Calculated properties

EtSH adsorbed on fluorinated anatase TiO2(101), with 5.2 terminal F and 5.2 bridging F per nm², molecularly adsorbed at 0.86 per nm² by HSE06-D3//r2SCAN+rVV10 (remark: not checked against measurements; the program warned about an electronic state; the gap nearly closes, so it's sensitive to the cell and method) → E$_{slab}$+ads − E$_{slab}$ − E$_{ads}$,free -0.32 eV